DFT results

InAg3 (Pmmm, no. 47)
functional: PBEsol
electron-phonon coupling strength λ: 0.314
electron mean free path λ (300 K): 18.28 nm

Cd9Li (P4/mmm, no. 123)
functional: r²SCAN+SOC
calculated band gap: 0.00 eV

MgCd2BeTe4 (Pm)
functional: PBEsol
polycrystalline transverse sound velocity: 1.757 km s⁻¹
Debye temperature derived from elastic moduli: 187.6 K

Re4CoNiSn6 (Immm, no. 71)
functional: HSE06
atomic volume: 19.1 Å³ per atom

Gd2BiO2 (I4/mmm)
functional: CHGNet 0.3.0 (machine-learned potential)
atomic volume: 20.8 Å³ per atom

BaSr2CaSe4 (P2/m, no. 10), lattice parameters set to BaSr2CaTe4 values
functional: DD-r²SCANH
calculated band gap: 3.77 eV

La2CoRh2Ni (C2/m, no. 12), +1.6% uniaxial strain parallel to [010]
functional: r2SCAN
softest optical mode frequency at q = 0 (negative if unstable): 83.43 1/cm

YNiSi (P4/nmm)
functional: revTPSS
electronic density of states near the Fermi level (within about 0.2 eV): 0.865 states/eV per atom

PdGaIn4 (P4/mmm, no. 123)
functional: r2SCAN
density: 7.610 g/cm^3
mean nearest-neighbour distance: 2.795 Å
a-axis lattice constant: 4.595 Å
cell parameter along the c axis: 6.568 Å
average nearest-neighbor distance at the 8-coordinate Ga site: 2.869 Å

MgZn5O6 (P31m, no. 157)
functional: HSE06
calculated band gap: 2.92 eV

WMoRu3Rh3 (Amm2, no. 38)
functional: PET-OMAD-S (machine-learned potential)
remark: without LO-TO splitting
highest-frequency Γ mode without LO–TO splitting: 255 1/cm

BaCdCu2O4 (Cmmm, no. 65)
functional: r2SCAN
atomic volume: 15.9 Å³ per atom